Calculated properties

When a Ga atom (bonded to 4 O at 1.79 to 1.92 Å) (the lower in coupling of 2 such) in a-GaZnO (Ga:Zn = 2:1) (non-defective cell, melt-quench realization 7) is calculated with r²SCAN with semicore states (remark: such values missed their lab check; a learned potential made the glass), the quadrupole coupling C_Q of ⁷¹Ga is -22.6 MHz.

When an In atom (bonded to 5 O; 3.19 Å from the defect) at an O vacancy (charge +2; the missing O was bonded to 2 In and 1 Ga; nearest metals Ga at 2.1 Å, In at 2.2 Å, In at 2.3 Å, In at 3.2 Å and Zn at 3.3 Å) in a-InGaZnO (In:Ga:Zn = 3:1:1) is calculated with HSE06 on r²SCAN geometries (remark: such values missed their lab check, which had only other elements; a learned potential made the glass; includes a lasting rearrangement of the glass), the quadrupole coupling C_Q of ¹¹⁵In is 165 MHz.

When a single Mg atom adsorbed on Cu(110) is calculated with transition-state theory on PBEsol with r²SCAN+rVV10's prefactor (remark: the same calculation in r2SCAN+rVV10 missed its lab check on barriers; the prefactor is assumed, and may be tenfold off), the rate per path of exchange with a surface atom (25 °C) is 6.7e+06 s⁻¹, the rate per path of exchange with a surface atom (100 °C) is 9e+07 s⁻¹, the rate per path of exchange with a surface atom (250 °C) is 1.7e+09 s⁻¹ and the rate per path of exchange with a surface atom (400 °C) is 8.9e+09 s⁻¹.

When an O atom (bonded to 2 In and 1 Ga; 3.54 Å from the defect) at an O vacancy holding one H (charge -1; as H on metal; the missing O was bonded to 1 In, 2 Ga and 1 Zn; nearest metals Zn at 1.6 Å, Ga at 2.0 Å, Ga at 2.1 Å, In at 2.5 Å and Ga at 2.9 Å) in a-InGaZnO (In:Ga:Zn = 2:3:1) is calculated with r2SCAN (remark: such values missed their lab check; a learned potential made the glass; it may ionize in a larger cell; metals trap two of the electrons, and in HSE06 such forms are almost never as stable as charge +1), the quadrupole coupling C_Q of ¹⁷O is 4.99 MHz and the field-gradient asymmetry η is 0.29.